## ordered Mo0.75W0.25O3 (space group P1, #1), +1.5% biaxial strain in the (001) plane
r2SCAN+SOC results
V/N: 13.4 Å³/atom

## Li2AlGaI8 (space group C2), +1.5% uniaxial strain along [001]
PBEsol results
remark: without LO-TO splitting
highest Γ-point phonon frequency: 338 cm-1